| formula | space group | theory | remark | excess enthalpy over a mechanical mixture of P-3m1 Cs2CeBr6 and P-3m1 Cs2CeI6 [meV atom⁻¹] |
|---|---|---|---|---|
| Cs2CeIBr5 | Cm | DFT-PBEsol | - | 3.577 |
| Cs2CeI5Br | Cm | PBEsol+U | doubtful: it includes the strain energy of another functional's geometry | 2.374 |